DFT results

6H-ZnSe was studied in r²SCAN (remark: signs depend on the cell's orientation), where its SHG coefficient d33 equals 25.8 pm/V and its SHG coefficient d31 equals -12.1 pm/V.

Within r²SCAN, chalcopyrite BeSnAs2 (remark: signs depend on the cell's orientation) is found to have a SHG coefficient d14 of 45.9 pm/V.

Within r²SCAN, CaMg2SbAs in P3m1, No. 156 (remark: signs depend on the cell's orientation) is found to have a SHG coefficient d33 of -12.1 pm/V, a SHG coefficient d22 of 8.43 pm/V and a SHG coefficient d31 of -5.88 pm/V.

Within r²SCAN, CuInSiS4 in I-4, No. 82 (remark: signs depend on the cell's orientation) is found to have a SHG coefficient d31 of 43.1 pm/V and a SHG coefficient d14 of 10.9 pm/V.

CuCdAlS3 in Cm was studied in r²SCAN (remark: signs depend on the cell's orientation), where its SHG coefficient d32 equals -21.6 pm/V, its SHG coefficient d33 equals -19.1 pm/V, its SHG coefficient d11 equals 12.8 pm/V, its SHG coefficient d31 equals 10.8 pm/V, its SHG coefficient d12 equals 1.12 pm/V and its SHG coefficient d13 equals -0.16 pm/V.

Within r²SCAN, Mg3GeTe4 in I-42m, No. 121 (remark: signs depend on the cell's orientation) is found to have a SHG coefficient d14 of 4.85 pm/V.

Within r²SCAN, ordered Hf0.75Zr0.25O2 in I-42m, No. 121 (remark: signs depend on the cell's orientation) is found to have a SHG coefficient d14 of 0.49 pm/V.

BaTe3 in P-421m, No. 113 was studied in r²SCAN (remark: signs depend on the cell's orientation), where its SHG coefficient d14 equals -51.7 pm/V.